β-Ga2O3(010) slab with a fluorinated surface holding 11.6 F per nm², reaction Ga(CH3CN)* + CH3CN(g) → Ga(CH3CN)2* at a top Ga atom (originally bonded to 3 F and 2 O), simulation cell with a 1.37 nm² cross-section parallel to the surface
functional: rev-vdW-DF2//r2SCAN+rVV10
remark: not checked against measurements; a state may be metastable; the surface is metastable, as it has a lower form
ligand uptake energy (negative = exothermic): -0.18 eV

gaseous Hmmp, name: 1-methoxy-2-methyl-2-propanol
functional: binary-encounter-Bethe (BEB) theory on Hartree-Fock orbitals with an ωB97M-V threshold
remark: not checked against measurements
incident electron energy at maximum ionization cross section: 84 eV

SiO2/Si(001) interface (model 2), Si dangling bond (backed by three Si, a model of the Pb1 centre) near the interface, 1.1 Å into the Si from interface 2, total charge +1, reaction: Si-H + H in a bond of the channel → bare Si + H2
functional: HSE06 hybrid DFT
remark: one path at one site in one model; an end point may not be fully relaxed; this method missed its lab check
ETS − EIS: 0.88 eV
ETS − EFS: 0.42 eV
reaction energy ΔEr (EFS − EIS): 0.46 eV

asymmetric 46.4° grain boundary (12 -11 5)/(16 -3 -5) (Σ29) in bcc W
functional: r2SCAN meta-GGA
remark: not checked against measurements
GB energy: 2.8 J/m^2